Computed values

Ti5GaAl4 (P4/mmm) by r2SCAN meta-GGA → elastic constant (C11) 220 GPa, elastic constant (C12) 61.3 GPa, elastic constant (C13) 88.0 GPa, elastic constant (C33) 190 GPa, elastic constant (C44) 123 GPa, elastic constant (C66) 50.8 GPa
CsPbFe₂Cl₈ (P1̄) by r2SCAN+U+rVV10 → volume 30.9 Å³/atom
MgAuIn₂ (Cmcm) by r2SCAN meta-GGA → interband ε2 (0.5 eV) 46, interband ε2 (0.75 eV) 49, interband ε2 (1 eV) 48, interband ε2 (1.25 eV) 42, interband ε2 (1.5 eV) 43, interband ε2 (2 eV) 35
Nb₃V₃Sn₂ (R32) by r2SCAN meta-GGA → nearest neighbours (Nb–V) 2.58 Å, nearest neighbours (V–Sn) 2.86 Å
Tc₃Se₄Cl (P1̄) by r2SCAN+rVV10 → electron mass (at 9° from a) 0.53 m_e, electron mass (at 14° from b) 2.4 m_e, electron mass (at 7° from the normal to the ab plane) 12 m_e
Sr2MgAg3Sb4 (P-4m2) by r2SCAN+rVV10 → absorption of a small sphere in water (400 to 700 nm) 10 μm²/μm³, absorption of a small sphere in water (700 to 1350 nm) 11 μm²/μm³
LiBaPuS3 (Cmcm) by r2SCAN meta-GGA → band centre from the valence band top (filled shells, S 3p) -2.89 eV
Li₂PaI₈ (C2/m) by r2SCAN+rVV10 → nearest neighbours (Li–I) 2.66 Å, nearest neighbours (Pa–I) 2.92 Å
FeNb₂VSe₁₀ (Pm) by r2SCAN+rVV10 → mean Bader charge (Fe) 0.97 e, mean Bader charge (Nb) 1.65 e, mean Bader charge (V) 1.39 e, mean Bader charge (Se) -0.57 e
TiCo₂Rh (P4/mmm) by r2SCAN meta-GGA (remark: metallic, and in good metals electrons carry most of the heat) → bulk over shear modulus 2.57, longitudinal sound speed 5.83 km/s, transverse sound speed 2.95 km/s, mean sound speed 3.31 km/s, Debye temperature 422 K, minimum lattice thermal conductivity 1.2 W/(m K)
Sr₄N₂ICl (R3̄m) by r2SCAN+rVV10 → nearest neighbours (Sr–N) 2.63 Å, nearest neighbours (Sr–Cl) 3.12 Å, nearest neighbours (Sr–I) 3.42 Å
211 MAX phase vanadium aluminum carbide by r2SCAN meta-GGA → states at the Fermi level per eV per atom of its element (V 3d) 1.08, states at the Fermi level per eV per atom of its element (Al 3p) 0.096, states at the Fermi level per eV per atom of its element (C 2p) 0.042